{"formula": "amorphous InGaZnO4", "case": "O atom (bonded to 1 In and 2 Ga; 2.73 Å from the defect) at interstitial H (charge -1; as H on metal; nearest metals Zn at 1.6 Å, Ga at 1.8 Å, Ga at 2.7 Å, In at 3.1 Å and Ga at 3.3 Å)", "xc": "DFT-r2SCAN", "remark": "such values missed their lab check; a learned potential made the glass; usually not the lowest form at this charge", "nuclear quadrupole coupling constant C_Q of ¹⁷O [MHz]": 4.87, "ηQ": 0.61}
{"formula": "amorphous In-Ga-Zn oxide (In:Ga:Zn = 2:1:1)", "case": "O atom (bonded to 1 In, 1 Ga and 1 Zn; 2.88 Å from the defect) at interstitial H (charge -1; as H on metal; nearest metals In at 1.8 Å, Zn at 1.9 Å, Zn at 1.9 Å, Zn at 2.3 Å and Ga at 3.2 Å)", "xc": "LAK on r2SCAN geometries", "remark": "such values missed their lab check; a learned potential made the glass; usually not the lowest form at this charge", "nuclear quadrupole coupling constant C_Q of ¹⁷O [MHz]": 4.33}